First-principles data

| Formula | Space group | Case | Functional | Remark | Result |
|---|---|---|---|---|---|
| anatase TiO2 co-doped with 1 Al and 1 Ta on Ti sites per 8 formula units | - | lowest-energy configuration in the search, zero-stress geometry, symmetry P-42m, a ≤ b along the parent anatase axes | DFT (LDA) | the same calculation in PBEsol on the r2SCAN+rVV10 structure missed its lab check | high-frequency dielectric constant along a 6.19; b-axis optical permittivity 6.19; cc component of the high-frequency dielectric tensor ε∞ 5.69 |
| formation of MoO(H2O)(NH2)* from MoO(NH3)(OH)* on the Mo/N-terminated (001) surface of β-Mo2N | - | - | harmonic transition-state theory on optB88-vdW//rev-vdW-DF2 | the same calculation in rev-vdW-DF2 missed its lab check on barriers; only an estimate, as no saddle converged | log10 of the forward rate constant in s⁻¹ at 200 °C -0.8; log10 of the forward rate constant in s⁻¹ at 300 °C 1.5; log10 of the forward rate constant in s⁻¹ at 400 °C 3.2; decadic logarithm of the backward rate coefficient in s⁻¹ at 300 °C 5.9 |
| orthorhombic Ru2Si | Pnma | Si_Ru–V_Ru defect complex | DFT-r2SCAN | this method missed its lab check on diffusion in compounds | defect formation energy (effective), E_f^eff, for the on-stoichiometry crystal at 300 °C 2.22 eV |
| wurtzite ZnO | P6_3mc | B at the Zn position, charge +1, no free-carrier scattering, 1e20 defects/cm³ | r2SCAN + T-matrix and Boltzmann transport | this method missed its lab check on dopants that give free carriers; the defect's scattering is probably a little low | average rate of phonon scattering by defects at 1.5 THz from bond-stiffness changes alone 2.3 ns⁻¹; average rate of phonon scattering by defects at 2 THz from bond-stiffness changes alone 6.1 ns⁻¹; average rate of phonon scattering by defects at 3 THz from bond-stiffness changes alone 40 ns⁻¹; average rate of phonon scattering by defects at 4 THz from bond-stiffness changes alone 58 ns⁻¹ |
| oxygen-deficient B-doped rutile TiO2 (2 Ti-site B and 1 O vacancy in 8 f.u.) | - | most stable configuration found, fully relaxed cell, P1 symmetry, parent rutile axes a ≤ b, monodomain response at 0 K and fixed strain | r2SCAN+rVV10 with PBEsol's Born charges and ε∞ | this method missed its lab check; the rutile cell is probably only metastable; the cell is polar, so this may be a frozen ferroelectric's response; undoped rutile TiO2 comes out much too soft | secant permittivity along c between ±1 MV/cm 40.8; electric polarisation induced by a 1 MV/cm field in the less polarisable sense of the c axis 3.47 μC/cm2; volumetric energy density stored at a c-axis bias of 1 MV/cm of the stiffer polarity 1.71 J/cm³; induced polarization P_ind at E = 1 MV/cm (along c, softer polarity) 3.58 μC/cm2; Wst at 1 MV/cm (field along the softer of ±c) 1.79 J/cm³ |
| Si(100)(2×1) with 0.5 ML OH and 0.5 ML H paired on each dimer, with OH confined to one side of the row | - | surface Si atom (bonded to O and Si, and to F and Cl of the adsorbate; 0.6 Å above the adsorbate-free surface's top heavy atom) beside reacted ClF3 (split into Cl (on Si) and 3 × F (on Si)), coverage 0.85 × 10¹⁴ cm⁻² | r2SCAN ΔSCF on r2SCAN+rVV10 geometries | other products may be lower | EB(Si 2p3/2) (adsorbate-free surface E_vac = 0, calibrated to one experimental line) 106.85 eV; Si 2p3/2 binding energy shift relative to the substrate peak 3.28 eV; Si 2p3/2 CLS in the initial-state approximation, relative to the substrate peak 1.75 eV; final-state relaxation term in BE(Si 2p3/2) − BE(substrate Si 2p3/2) 1.53 eV |
| Al2CuMg | Cmcm | - | DFT-r2SCAN | not checked against measurements | Cu p-orbital share of the PDOS at EF 7 %; Cu d-orbital share of the PDOS at EF 6 % |
| the reaction (EtCp)* → cyclo[C(CHCH3)CHCHCHCH]* + H* on Al/Ir-terminated IrAl(110) | - | - | harmonic transition-state theory on optB88-vdW//rev-vdW-DF2 | the same calculation in rev-vdW-DF2 missed its lab check on barriers | log10 of the forward rate constant in s⁻¹ at 200 °C 10.6; log10 of the forward rate constant in s⁻¹ at 300 °C 11.0; log10 of the forward rate constant in s⁻¹ at 400 °C 11.2; log10 of the reverse reaction rate per site in s⁻¹ at unit coverages and 300 °C 7.1 |
| F_i defect in amorphous In-Ga-Zn oxide, cation ratio In:Ga:Zn = 2:3:1 | - | site where it relaxes to a fluoride ion in the -1 charge state, F coordinated to Ga (2.08 Å) and In (2.12 Å), Fermi level at the CBM, relative to ½F2 | HISS | a learned potential made the glass; not checked against measurements; one site in one model | defect formation energy, q = -1 -4.20 eV |
| gas-phase reaction Al(mmp)3 → Al(mmp)2 + mmp | - | mmp: 1-methoxy-2-methyl-2-propoxo | a collision-limit estimate on PBE0-D3(BJ) | not checked against measurements | upper-limit estimate of log10(k∞ / s⁻¹) at T = 200 °C -33.0; upper-limit estimate of log10(k∞ / s⁻¹) at T = 300 °C -23.5; upper-limit estimate of log10(k∞ / s⁻¹) at T = 400 °C -16.8 |
| W (110), bare | - | reaction [CH3S]* + HfCp(NMe2)3 → NMe2* + [CH3S]Hf(C5H5)(NMe2)2 (HfCp(NMe2)3 = (cyclopentadienyl)tris(dimethylamido)hafnium) at a full inhibitor layer of methanethiol (bound by MeSH → CH3S* + ½ H2; 8.1 per nm²), less one molecule per cell,, 1.48 nm² periodic slab, gas held at 10 Pa | transition-state theory on optB88-vdW//r2SCAN+rVV10 | not checked against measurements; from a constrained structure, not a true saddle; the reference layer relaxed to a lower form; with estimated vibrations | log10 of the forward rate constant from the adsorbed state (s⁻¹) at 250 °C -43.7 |
| decomposition of adsorbed NH2 to adsorbed NH and adsorbed H on silicon-terminated tetragonal MoSi2(112) with 16.9 extra silicon atoms preadsorbed per square nanometer | - | periodic surface cell of 1.24 square nanometres | harmonic transition-state theory on optB88-vdW//rev-vdW-DF2 | the same calculation in rev-vdW-DF2 missed its lab check on clean surfaces' barriers; the surface itself rearranges; the layer rearranges into a lower form than its reference; the layer has a lower arrangement that the search missed; may be too fast, as any rise to the separated fragments isn't counted | log10 of the reverse reaction rate per site in s⁻¹ at unit coverages and 300 °C -5.6 |
| an isolated pair of neutral Co and Rb atoms | - | lowest electronic state found, head-on collision, by centre-of-mass energy | scalar-relativistic PBE0 | not checked against measurements | distance of closest approach at 1000 eV 0.582 angstrom; distance of closest approach at 3000 eV 0.4037 angstrom |
| bare Ru(0001) versus α-cristobalite SiO2(101) with 4.9 single silanols per nm² | - | initial uptake of bis(ethylcyclopentadienyl)ruthenium after the inhibitor (dimethylamino)trimethylsilane (100 Pa; a layer with a one-molecule gap in each cell wherever it stays), precursor pressure at the surface 10 Pa | transition-state theory on rev-vdW-DF2//r2SCAN+rVV10 (no better than guessing on published processes) | this method missed its lab check on sticking probabilities; first steps on ideal surfaces, not a film's selectivity; this approach missed its lab check on selectivity; uptake on Ru(0001) may be too high; uptake on hydroxylated cristobalite is rough | log10 of the uptake rate on Ru(0001) over that on hydroxylated cristobalite (150 °C) 28.3; log10 of the uptake rate on Ru(0001) over that on hydroxylated cristobalite (250 °C) 24.3; log10 of the uptake rate on Ru(0001) over that on hydroxylated cristobalite (350 °C) 21.5 |
| Pd2Be | I4/mmm | - | DFT-r2SCAN | not checked against measurements | areal ballistic conductance for transport normal to the (001) plane 0.756 ×10¹⁵ S/m²; areal ballistic conductance for transport normal to the (100) plane 0.852 ×10¹⁵ S/m²; areal ballistic conductance for transport normal to the (110) plane 0.848 ×10¹⁵ S/m²; areal ballistic conductance for transport normal to the (101) plane 0.829 ×10¹⁵ S/m²; areal ballistic conductance for transport normal to the (111) plane 0.851 ×10¹⁵ S/m²; mean ballistic G/A, averaged over all planes 0.825 ×10¹⁵ S/m² |
| wurtzite AlN | P63mc | interstitial N, charge +2, spin 1/2, about C1 symmetry, nucleus: N with 4 Al at 1.82 to 1.91 Å, 2.84 Å from the atom with the most spin | DD-PBE0 on HSE06 geometries | the sign means little, as η is near 1 | ¹⁴N nuclear quadrupole coupling constant 0.35 MHz |
| amorphous InGaZnO4 (a-InGaZnO4) | - | Zn atom (bonded to 4 O; 2.98 Å from the defect) at an O vacancy (charge +2; the missing O was bonded to 2 In and 2 Ga; nearest metals Ga at 2.2 Å, In at 2.3 Å, Ga at 2.3 Å, In at 2.7 Å and Zn at 3.0 Å) | HSE06 on r2SCAN geometries | such values missed their lab check; a learned potential made the glass; includes a lasting rearrangement of the glass | ⁶⁷Zn quadrupole coupling constant (C_Q) 35.0 MHz |
| AbbA BaC structure of the antiparallel (AP) bilayer with SnSe2 above GaSe | - | registry given bottom first, anions in caps, strained to a shared lattice constant a | rev-vdW-DF2 with spin-orbit coupling | not checked against measurements | VBM relative to the vacuum level above (at 0.21 of the way from Γ to K) -5.896 eV; layer 1 character of the valence-band maximum (bottom layer = 1) 78 %; layer 2 character of the valence-band maximum (bottom layer = 1) 22 %; E_CBM(M) − E_vac (top side) -5.449 eV; layer-projected weight of the conduction band minimum (CBM) on layer 1 from the bottom 4 %; layer-projected weight of the conduction band minimum (CBM) on layer 2 from the bottom 96 % |
| 2H-MoS2 | P63/mmc | Nb on Mo's site next to interstitial H, 2H polytype, at the measured lattice, charge 0, Cs symmetry, local vibrational mode: the highest of 3, mainly a stretch of S-H | DFT-PBEsol | the structure may be metastable in r2SCAN | harmonic vibrational frequency 2304 cm⁻¹ |
| ligand substitution [Zn(H2O)6]²⁺ + CN⁻ ⇄ [Zn(CN)(H2O)5]⁺ + H2O in aqueous medium | - | ligand, in any protonation state: cyanide | PBE0-D3(BJ)/SMD//B3LYP-D4 with 12 explicit outer waters | the same calculation in ωB97M-V/SMD missed its lab check; the method's mean absolute error on like measurements is 2.2 log units | decadic logarithm of the complexation constant at 25 °C 7.6 |
| N2/Al3Ti(110) (Al-terminated) | - | - | optB88-vdW//rev-vdW-DF2 | the same calculation in rev-vdW-DF2 missed its lab check on binding energies | harmonic Gibbs free energy of adsorption at 10 Pa and 200 °C 0.41 eV; harmonic Gibbs free energy of adsorption at 10 Pa and 300 °C 0.66 eV; harmonic Gibbs free energy of adsorption at 10 Pa and 400 °C 0.91 eV |
| hydroxylated m-ZrO2(-111), bridging OH coverage 4.5 nm⁻² | - | reaction Ru(dmbd)(CO)3 → RuC9H10O3* (in which its C bonds to the surface's O; Ru(dmbd)(CO)3 = tricarbonyl(2,3-dimethylbutadiene)ruthenium), 1.33 nm² periodic slab model | HSE06-D3(BJ)//r2SCAN+rVV10 | not checked against measurements | E(adsorbed products) − E(separated reactants), with the surface annealed -1.08 eV |
| the gas-phase dissociation Htriaz → (CH3)2CHNHNNC(CH3)2 + H | - | parent molecule: 1,3-diisopropyltriazene | PBE0-D3(BJ)//ωB97X-D3(BJ) | not checked against measurements | bond strength (BDE, 0 K) 3.07 eV |
| gas-phase dissociation TiCl2(OMe)2⁻ → TiCl(OMe)2 + Cl⁻ | - | - | ωB97M-V//ωB97X-D3(BJ) | not checked against measurements | energy change on dissociation at 0 K 2.21 eV |
| surface reaction CH2C(C)CH_ads → CH2C(C)C_ads + H_ads on single-crystal Ru(10-15) | - | - | optB88-vdW//rev-vdW-DF2 | the same calculation in rev-vdW-DF2 missed its lab check | activation energy from the adsorbed reactant 0.66 eV |
| GeSi3 | P-4m2 | Ag on Si's site, an ordered alloy, on the 2g site with 2 Si + 2 Ge neighbours at a mean 2.38 Å | DFT-r2SCAN | the spin is unsure | no. of unpaired e⁻ (charge 0) 1; no. of unpaired e⁻ (charge -1) 0.0; Ag site-projected magnetic moment inside the PAW augmentation sphere, defect charge 0 0.11 μB |
| gaseous Al(C5Me5)Me | - | name: methyl(pentamethylcyclopentadienyl)aluminium | binary-encounter-Bethe (BEB) theory on Hartree-Fock orbitals with an ωB97M-V threshold | not checked against measurements | electron-impact ionisation rate coefficient for Maxwellian electrons at kT = 2 eV 2.8e-15 m³/s; electron-impact ionisation rate coefficient for Maxwellian electrons at kT = 3 eV 1.2e-14 m³/s; electron-impact ionisation rate coefficient for Maxwellian electrons at kT = 5 eV 5.4e-14 m³/s; electron-impact ionisation rate coefficient for Maxwellian electrons at kT = 10 eV 2.3e-13 m³/s |
| the reaction SiFI* → SiI* + F* on Si-terminated ZrSi2(021) (axes c < a < b) | - | - | harmonic transition-state theory on optB88-vdW//rev-vdW-DF2 | the same calculation in rev-vdW-DF2 missed its lab check on barriers | log10 of the forward rate constant in s⁻¹ at 200 °C 6.6; log10 of the forward rate constant in s⁻¹ at 300 °C 7.6; log10 of the forward rate constant in s⁻¹ at 400 °C 8.4; log10 of the reverse reaction rate per site in s⁻¹ at unit coverages and 300 °C 4.9 |
| 3C-SiC | F-43m | Vac(C)–Vac(C) center, 3C polytype, charge +1, spin 1/2, about Cs symmetry, nucleus: Si with 4 C at 1.88 to 1.92 Å, 3.1 Å from the atom with the most spin, mean of 2 alike | DD-PBE0 on HSE06 geometries | - | spin density integrated over the atom's Voronoi cell 0.005 electrons |
| amorphous In-Ga-Zn oxide (In:Ga:Zn = 1:3:2) | - | Zn atom (neighbours O at 1.94, 2.02, 2.05 and 2.13 Å; nearest metal Ga at 2.95 Å; 1.86 Å from the defect) at an O vacancy (charge +1; the missing O was bonded to 2 Ga and 1 Zn; nearest metals Ga at 1.6 Å, Zn at 1.9 Å, Ga at 2.5 Å, Ga at 3.0 Å and In at 3.5 Å) | HSE06 on r2SCAN geometries | a learned potential made the glass; it may ionize in a larger cell; this form is never the stable one in HSE06 | spin-up minus spin-down s-electron count in the atomic PAW sphere 0.012 electrons; on-site p spin magnetisation within the PAW radius 0.010 electrons; on-site d spin population (PAW sphere) 0.005 electrons |
| TaRhP | Pnma | r2SCAN structure, axes b < a < c | PBEsol + Boltzmann transport with a constant mean free path | the same calculation in r2SCAN missed its lab check | 1/(e·abs(mean RH)) at 295 K 2.01 ×10²² cm⁻³; Hall mobility at 295 K normalized to a 1 nm mean free path 2.01 cm² V⁻¹ s⁻¹ |
| AlI adsorbed on the Al/Ni-terminated NiAl(110) surface | - | - | r2SCAN+rVV10//rev-vdW-DF2 | the same calculation in rev-vdW-DF2 missed its lab check | E_ads (negative if bound) -2.95 eV; formation energy, ΔE_form, using solid Al, HI gas and H2 gas as references -2.10 eV |